{"formula": "otherwise clean GaN(10-10)", "case": "reaction Zn(C2H5)2(g) + NH2* → NH(ZnC2H5)* + C2H6(g) (exchange with a surface group; the two bonds swap partners) at a surface Ga atom, a neighbouring N bears H, 1.32 nm² cell", "xc": "HSE06-D3(BJ)//r2SCAN+rVV10", "remark": "not checked against measurements; a barrierless path may exist; a higher saddle may lie on the way; the saddle covers only a later part of the step", "activation barrier relative to the start of the reaction pathway [eV]": 1.49, "transition-state energy relative to the separated reactants [eV]": -1.73, "energy barrier of the reverse surface reaction, from adsorbed products [eV]": 0.44}
{"formula": "a Si dangling bond (backed by three O) near the interface of SiO2 on Si(111)", "case": "4.8 Å into the amorphous SiO2 from interface 2", "xc": "r²SCAN", "remark": "one site in one model; one charge is only metastable; the same calculation in HSE06 missed its lab check", "(+1/0) charge transition level above the Si VBM [eV]": -0.34}
{"formula": "In-Ga-Zn oxide (amorphous, 1:1:2 metal atomic ratio)", "case": "O atom (bonded to 2 Ga and 1 Zn; to 2 Ga and 2 Zn without the defect; 3.68 Å from the defect) at an O vacancy holding one H (charge +1; as H on metal; the missing O was bonded to 1 In and 2 Zn; nearest metals Zn at 1.8 Å, In at 2.0 Å, Zn at 2.8 Å, Zn at 2.9 Å and Zn at 3.0 Å)", "xc": "HSE06 on r2SCAN geometries", "remark": "such values missed their lab check; a learned potential made the glass", "¹⁷O quadrupole coupling constant (C_Q) [MHz]": 6.44}
{"formula": "freestanding monolayer 2H-MoTe2 with SH at the Te site", "xc": "r2SCAN+rVV10", "remark": "not checked against measurements", "formation energy when neutral (from α-S, H2 gas and solid Te) [eV]": -0.19}
{"formula": "GaN with dual cation substitution by Mg (8.33%) and Nb (4.17%) in the layered-hexagonal (h-BN-type) phase, layers held planar", "case": "stress-free, one quasi-random Ga42Mg4Nb2N48 cell", "xc": "r2SCAN+rVV10", "remark": "not checked against measurements", "energy relative to the wurtzite-type (B4) structure [meV per formula unit]": 389.0}
{"formula": "gaseous RuH2F⁻", "case": "triplet, anion of: fluorodihydridoruthenium", "xc": "ωB97X-D3(BJ)", "stockholder (Hirshfeld) charge on Ru [e]": -0.14, "per-atom H Hirshfeld charge [e]": -0.19, "stockholder (Hirshfeld) charge on F [e]": -0.49, "Hirshfeld spin population ρ_spin(Ru)": 1.94, "unpaired spin population on each hydrogen from Hirshfeld analysis": 0.00, "Hirshfeld spin population ρ_spin(F)": 0.06}
{"formula": "gas-phase silylation reaction ZrCl4 + SiH4 → Zr(SiH3)Cl3 + HCl", "xc": "r2SCAN-D4//ωB97X-D3(BJ)", "remark": "not checked against measurements; the saddle lies below the separated products", "activation enthalpy at 298 K relative to the separated reactants on the singlet surface [kJ/mol]": 183.3}
{"formula": "zero-bias junction of FE ZrO2(001) (Pca2_1) with N-terminated VN(111) on both sides", "case": "8 cation planes thick, rock-salt VN strained to fit the film, abrupt single-domain model, polarization counted from cubic fluorite", "xc": "r2SCAN+rVV10", "remark": "not checked against measurements", "minimum in-plane principal strain applied to the electrode to match the film (positive for tension) [%]": 4.8, "algebraically larger principal strain of the electrode made commensurate with the film (compression negative) [%]": 5.0}
{"formula": "H-terminated Si(001)-(2×1) under −1.5% in-plane strain", "case": "neutral P atom on Si's site, 2.29 nm² cell", "xc": "rev-vdW-DF2//r2SCAN+rVV10", "remark": "r2SCAN+rVV10 missed its lab check", "surface-layer segregation energy, referenced to the ninth layer, negative if favourable [eV]": 0.26, "layer-9-to-layer-2 segregation energy, negative values favour segregation [eV]": -0.01, "E_seg, 9th → 3rd layer, between dimer rows (negative if favorable) [eV]": 0.25, "segregation energy to the 3rd atomic layer from the 9th, under a dimer row (negative = energetically favored) [eV]": -0.11, "ΔE(9→4) between dimer rows, negative when favorable [eV]": 0.15, "segregation energy from layer 9 to layer 4 (beneath a dimer row), negative if favorable [eV]": -0.08}
{"formula": "bare Mo(110) substrate", "case": "ordered monolayer of the phosphonic acid C12H11O3P (R-PO(OH)2 → RPO3H* + ½ H2, R = biphenyl-4-yl), 4.77 molecules per nm², 2 per cell", "xc": "BEEF-vdW on rev-vdW-DF2 geometries", "remark": "not checked against measurements", "energy of reaction per attached molecule starting from the unfunctionalised substrate and the gas (negative if downhill) [eV]": -2.79, "work function Φ of the uncoated substrate [eV]": 4.79}
{"formula": "dissociative electron attachment to gas-phase SiBr2I2 yielding SiBrI2⁻ + Br", "xc": "ωB97M-V//ωB97X-D3(BJ)", "remark": "not checked against measurements", "thermochemical threshold E_th(0 K) [eV]": 0.31}
{"formula": "fluorite-type cobalt disilicide", "case": "Rh_Co center", "xc": "PBEsol", "remark": "not checked against measurements", "hydrostatic strain-induced shift in formation energy at ΔV/V = -1.5% [meV]": 126, "hydrostatic strain-induced shift in formation energy at ΔV/V = +1.5% [meV]": -119, "formation energy shift under -2% in-plane biaxial strain on (001) [meV]": 110, "formation energy shift under +2% in-plane biaxial strain on (001) [meV]": -142, "formation energy relative to the unstrained crystal at -1% strain under [100] uniaxial stress [meV]": 18, "formation energy relative to the unstrained crystal at +1% strain under [100] uniaxial stress [meV]": -22}
{"formula": "adsorbate-free Al(111)", "case": "reaction MoCl5 → MoCl4* + Cl* (dissociative adsorption), 1.10 nm² cell", "xc": "RPBE//r2SCAN+rVV10", "remark": "r2SCAN+rVV10 missed its lab check on barriers", "activation barrier from the adsorbed state [eV]": 0.03, "transition-state energy relative to the separated reactants [eV]": -2.05, "backward reaction barrier [eV]": 0.35}
{"formula": "reduced-density amorphous InGaZnO4 (ρ = 5.24 g cm⁻³)", "case": "Zn atom (bonded to 4 O at 1.94 to 2.10 Å) (the higher in coupling of 2 such), defect-free, quenched sample 6", "xc": "HSE06 on r2SCAN geometries", "remark": "such values missed their lab check; a learned potential made the glass", "C_Q(⁶⁷Zn) [MHz]": 26.8}
{"formula": "reaction of Sn(OH)3(NHSn(OH)3) with H3PO4 in water to give Sn(OH)3(OP(O)(OH)2) and Sn(OH)3(NH2)", "case": "undissociated molecules at 1 mol/L in pure water, no explicit solvent", "xc": "r2SCAN-D4/SMD//B3LYP-D4", "remark": "checked against only a few measurements", "ΔG_rxn at 25 °C [kJ/mol]": -26.6}
{"formula": "AlH3(N(CH3)3) adsorbed on Al-terminated θ-CuAl2(001) precovered with 1.1 dmap per nm²", "case": "1.83 nm² cell, dmap: 1-dimethylamino-2-propoxide", "xc": "optB88-vdW//rev-vdW-DF2", "remark": "the same calculation in rev-vdW-DF2 missed its lab check on clean surfaces; the surface itself rearranges", "adsorption energy (negative values indicate binding) [eV]": -1.64}